First-principles data

Within PBE, VNbC₂ (R3̄m) is found to have an electronic DOS in a window of about ±0.4 eV centered on the Fermi energy of 0.468 states/eV per atom.
Pb3Si3C4Ge2 (P3m1) (on the lattice of Sn3Si3C4Ge2) was studied in r2SCAN, where its electronic DOS in a window of about ±0.4 eV centered on the Fermi energy equals 0.165 states/eV per atom.
Within rSCAN, GeSiCSn (P3m1) is found to have an electronic DOS in a window of about ±0.4 eV centered on the Fermi energy of 0.124 states/eV per atom.
Within PBE, La2ScIn9 (P-3m1) is found to have an electronic DOS in a window of about ±0.4 eV centered on the Fermi energy of 0.486 states/eV per atom.